Calculated properties

When RhPtAl2 (P4/mmm) is calculated with PBEsol, the enthalpy of formation is -1.01 eV per atom.

When Cu3Au (Fm-3m) is calculated with PET-OMAD-S (machine-learned potential), the enthalpy of formation is 0.00 eV per atom. Experimentally, Cu3Au (phase not stated) has a formation enthalpy of -0.0742 eV/atom (298.15 K).

We ran PBE on Ga2AlNAs2 (I-4m2) and found that its enthalpy of formation is -0.17 eV per atom.

We ran r²SCAN on Na4Br3F (Pm-3m) (remark: doubtful: it includes the strain energy of another functional's geometry) and found that its enthalpy of formation is -2.03 eV per atom.

When NbGe3 (I4/mmm) is calculated with PET-OMat-S (machine-learned potential), the enthalpy of formation is 0.12 eV per atom.

We ran PBEsol on HfTi2N3 (P-3m1) and found that its enthalpy of formation is -1.88 eV per atom.

When RuAgRh2 (P3m1) is calculated with vdW-DF2, the enthalpy of formation is 0.17 eV per atom.

We ran PW91 on B2 RuSi and found that its enthalpy of formation is -0.58 eV per atom. As measured, RuSi (phase not stated) has a formation enthalpy of -67 kJ/mol (298 K).

When TaMoCAs (P3m1) is calculated with RPBE (remark: doubtful: it includes the strain energy of another functional's geometry), the enthalpy of formation is -0.09 eV per atom.

When GaAl2P2As (Cm) is calculated with PET-OMat-S (machine-learned potential), the enthalpy of formation is -0.51 eV per atom.

We ran PBEsol on Rb2PdF6 (Fm-3m) and found that its enthalpy of formation is -2.12 eV per atom.

We ran PET-MAD-S 1.6 (machine-learned potential) on MoTaC2 (R3m) and found that its enthalpy of formation is 0.09 eV per atom.